Calculated properties

α-cristobalite SiO2(101) surface with a coverage of 4.9 F/nm², etch step (*O)3SiF + Cl(g) → (*O)2SiClF + *O• (Cl• breaking the Si-O back bond, from the Si side), 1.63 nm² surface cell
functional: r2SCAN+rVV10
remark: charges from the smooth valence density
net atomic charge of the reacting O in the TS from Bader analysis: -1.08 e
net atomic charge of the reacting Si in the TS from Bader analysis: 3.21 e
net atomic charge of the reacting Cl in the TS from Bader analysis: -0.69 e